Computed values

Task: estimate the HSE06 result for O_i in a-InGaZnO₄ (site hosting a peroxide anion at net defect charge 0, cation–O distances 1.94 Å (Ga) and 2.21 Å (In) for one atom, 2.10 Å (In) and 2.17 Å (Zn) for the other) (remark: a learned potential made the glass; not checked against measurements, and a related check on crystals missed; a single hole may be bound too weakly; one site in one model).
Answer: (0/-1) defect level below the bottom of the conduction band 0.91 eV, (-1/-2) defect level below the bottom of the conduction band 1.58 eV, (0/-1) defect level above the top of the valence band 1.47 eV and (-1/-2) defect level above the top of the valence band 0.80 eV

Task: estimate the r2SCAN result for substitutional N on the O site in amorphous Ga-Zn-O (Ga:Zn = 5:1) (at an O site with original Ga–O bond lengths of 1.79, 1.88 and 1.91 Å) (remark: a learned potential made the glass; not checked against measurements, and a related check on crystals missed; the RPA puts such levels lower in energy; one site in one model).
Answer: (+1/-1) defect level below the bottom of the conduction band 1.58 eV

Task: estimate the HISS result for O at an interstitial site in amorphous In-Ga-Zn oxide (In:Ga:Zn = 5:1:6 at. ratio) (site with a peroxide configuration at q = 0, O–Ga = 1.88 Å and O–Zn = 1.98 Å on one O, O–Zn = 1.98 and 2.01 Å on the other) (remark: a learned potential made the glass; not checked against measurements, and a related check on crystals missed; a single hole may be bound too weakly; one site in one model; includes a lasting rearrangement of the glass).
Answer: (0/-1) defect level below the bottom of the conduction band 0.45 eV, (-1/-2) defect level below the bottom of the conduction band 1.65 eV, (0/-1) defect level above the top of the valence band 2.49 eV and (-1/-2) defect level above the top of the valence band 1.30 eV

Task: estimate the r2SCAN result for oxygen interstitial defect in a-In-Ga-O, In/Ga = 2/1 (site with a peroxide configuration at q = 0, O–Ga = 1.86 Å and O–In = 2.17 Å on one O, O–In = 2.22 and 2.52 Å on the other) (remark: a learned potential made the glass; not checked against measurements, and a related check on crystals missed; the RPA puts such levels lower in energy; one site in one model; includes a lasting rearrangement of the glass).
Answer: (0/-2) defect level below the bottom of the conduction band 0.82 eV

Q: What does DD-PBE0 give for a single Cl-for-O substitution in an amorphous oxide with cation composition In:Ga:Zn = 1:1:2 (fourfold oxygen site, bonds of 1.93, 2.01 and 2.11 Å to Zn and 2.08 Å to In before defect formation) (remark: a learned potential made the glass; not checked against measurements; one site in one model; the ion has left its site, so it's more like an interstitial near a neutral vacancy)?
A: The (+1/-1) defect level below the bottom of the conduction band is 0.10 eV.

Q: What does HSE06 (relaxed in HSE06) give for substitutional Cl on the O site in amorphous In-Zn-O (In:Zn = 5:1) (at an O site originally bonded to Zn at 2.04 Å, In at 2.27 Å, In at 2.32 Å, In at 2.43 Å, In at 2.53 Å) (remark: a learned potential made the glass; not checked against measurements; one site in one model)?
A: The (+1/-1) defect level below the bottom of the conduction band is -1.11 eV.

Q: What does HSE06 (relaxed in HSE06) give for substitutional F on the O site in amorphous Ga-Zn-O (Ga:Zn = 1:2) (at an O position whose bonds measured 1.86 and 1.87 Å to Ga and 2.00 Å to Zn before the defect was introduced) (remark: a learned potential made the glass; not checked against measurements; one site in one model; includes a lasting rearrangement of the glass)?
A: The (+1/-1) defect level below the bottom of the conduction band is -0.35 eV.

Task: estimate the DD-PBE0 result for H at an interstitial site in amorphous In-Ga-Zn oxide (In:Ga:Zn = 1:3:2 at. ratio) (model 4 (168 atoms/cell)) (remark: a learned potential made the glass; not checked against measurements).
Answer: charge transition level ε(+1/-1) below the CBM using the lowest-energy site of each charge state (-1 state restricted to the hydride) -0.13 eV and CTL (+1/-1) depth from the CBM, most stable site at each charge 0.23 eV

Q: What does r2SCAN+rVV10 + SOC give for substitutional Ge on the N site (Ge_N) in freestanding monolayer h-BN (remark: the conduction band edge is a weakly bound state; such values missed their lab check)?
A: The (+1/0) defect level below the bottom of the conduction band is 4.98 eV and the (0/-1) defect level below the bottom of the conduction band is 2.47 eV.

Q: What does HSE06 give for a single N-for-O substitution in an amorphous oxide with cation composition In:Ga:Zn = 1:1:4 (O site originally coordinated by four Zn atoms at 1.94, 1.99, 2.01 and 2.02 Å) (remark: a learned potential made the glass; not checked against measurements, and a related check on crystals missed; a single hole may be bound too weakly; one site in one model; may include the glass's own relaxation)?
A: The (0/-1) defect level below the bottom of the conduction band is 0.73 eV and the (0/-1) defect level above the top of the valence band is 1.66 eV.

Q: What does HSE06 give for H at an interstitial site in amorphous In-Ga-Zn oxide (In:Ga:Zn = 1:3:6 at. ratio) (model 8 (154 atoms/cell)) (remark: a learned potential made the glass; not checked against measurements; the RPA puts such levels lower in energy)?
A: The charge transition level ε(+1/-1) below the CBM using the lowest-energy site of each charge state (-1 state restricted to the hydride) is -0.65 eV and the CTL (+1/-1) depth from the CBM, most stable site at each charge is -0.53 eV.

Task: estimate the r2SCAN result for a single N-for-O substitution in an amorphous oxide with cation composition In:Ga:Zn = 1:4:1 (O site originally coordinated by three Ga at 1.82, 2.03 and 2.18 Å and one In at 2.34 Å) (remark: a learned potential made the glass; not checked against measurements, and a related check on crystals missed; the RPA puts such levels lower in energy; one site in one model).
Answer: (+1/-1) defect level below the bottom of the conduction band 1.22 eV

Task: estimate the HSE06 result for a single N-for-O substitution in an amorphous oxide with cation composition In:Ga:Zn = 3:1:1 (at an O site with original In–O bond lengths of 2.03, 2.06 and 2.09 Å) (remark: a learned potential made the glass; not checked against measurements, and a related check on crystals missed; a single hole may be bound too weakly; one site in one model).
Answer: (+1/0) defect level below the bottom of the conduction band 0.09 eV, (0/-1) defect level below the bottom of the conduction band 0.26 eV, (+1/0) defect level above the top of the valence band 2.03 eV and (0/-1) defect level above the top of the valence band 1.86 eV

Q: What does HSE06 (relaxed in HSE06) give for an O vacancy in amorphous In-Ga-Zn oxide (In:Ga:Zn = 2:1:3) (mean over samples) (remark: a learned potential made the glass; not checked against measurements; the RPA puts such levels lower in energy; some of its traps are shallow in r2SCAN, and may ionise in a larger cell)?
A: The CTL (+2/0) depth from the CBM, most stable site at each charge is -0.42 eV.

Q: What does HSE06 (relaxed in HSE06) give for hydrogen interstitial defect in a-Ga-Zn-O, Ga/Zn = 1/5 (mean over samples) (remark: a learned potential made the glass; not checked against measurements; the RPA puts such levels lower in energy)?
A: The charge transition level ε(+1/-1) below the CBM using the lowest-energy site of each charge state (-1 state restricted to the hydride) is -0.54 eV.

Task: estimate the HISS result for a single N-for-O substitution in an amorphous oxide with cation composition In:Ga:Zn = 3:2:1 (O position, pre-defect bond distances (Å): 1.89 (Ga), 1.94 (Zn), 2.18 (In), 2.49 (In)) (remark: a learned potential made the glass; not checked against measurements, and a related check on crystals missed; one site in one model).
Answer: (+1/-1) defect level below the bottom of the conduction band 1.42 eV and (+1/-1) defect level above the top of the valence band 2.01 eV